Computed values

| Crystal | Symmetry | Functional | Enthalpy of formation [eV per atom] |
|---|---|---|---|
| MgSc3Si | P4/nmm | r²SCAN | -0.38 |
| BePbF6 | P-1 | r²SCAN | -2.58 |
| Mn3CuLa4P3O4Te | P4/nmm | r²SCAN | -2.21 |
| WV8Ge | C2/m | r²SCAN | -0.13 |
| GaIn7Fe6O21 | P63/m | r2SCAN+U | -1.85 |
| CrCuF8 | I4/m | r2SCAN+U+rVV10 | -2.02 |
| Ni3Mn2Si3 | Pbam | r²SCAN | -0.35 |
| TiCrCaSrO6 | Pc | r2SCAN+U | -3.03 |
| Pd2La2S5 | Cmcm | r2SCAN+rVV10 | -1.58 |
| WAl2N4 | Cc | r²SCAN | -1.02 |
| Au6AlP3 | P-3 | r2SCAN+rVV10 | -0.05 |
| Rh2CuSe4 | Fd-3m | r²SCAN | -0.48 |